tetragonal SnYLa (I4/mmm, No. 139); r²SCAN; bare plasma frequency ω_pl 1.96 eV; v_F,rms 2.98 ×10⁵ m/s; bulk resistivity × electron mean free path 40.7 ×10⁻¹⁶ Ω m²; ħω_p,min 1.20 eV; max. plasma freq. 2.25 eV; ρλ product along the best axis 31.5 ×10⁻¹⁶ Ω m²